According to BEEF-vdW, ZrRu₃Si₂ (P6/mmm, hexagonal) has a DOS within ~0.2 eV of E_F of 0.727 states/eV per atom.
According to HSE06 hybrid DFT, AuZn₂Ga (P4/mmm, tetragonal) has a calculated band-gap energy of 0.00 eV.
According to r2SCAN meta-GGA, MgCd3Te4 (P3m1) has an average volume per atom of 34.9 Å³/atom.
According to SCAN, HfZr₃C (Pm3̄m, cubic) (same cell size and shape as HfZr₃O) has a calculated band-gap energy of 0.00 eV.
At the r2SCAN meta-GGA level, CsInSe (C2/m, monoclinic) shows a hole eff. mass (directional harmonic avg.) of 1.090 m_e.
According to Stillinger-Weber (force field), Cd4SSeTe2 (P-42m) has a Voigt–Reuss–Hill shear modulus of 25.44 GPa, an aggregate Young's modulus Y (VRH) of 64.92 GPa, an elastic tensor component C11 of 74.81 GPa, an elastic tensor component C12 of 32.49 GPa, an elastic tensor component C13 of 35.70 GPa and an elastic tensor component C33 of 77.50 GPa.
According to DFT (PBEsol), Hf₃Ge₃N₈ (R3̄m, rhombohedral) has a v_L (polycrystal) of 6.094 km s⁻¹, a S-wave velocity of the polycrystalline material of 3.116 km s⁻¹ and an elastic Debye temperature θ_D of 458.7 K.
According to HSE06 hybrid DFT, Mg₂PtCu (I4/mmm, tetragonal) (same cell size and shape as Mg₂PtPd) has a DOS within ~0.2 eV of E_F of 0.276 states/eV per atom and an average v_F of 11.66 10⁵ m/s.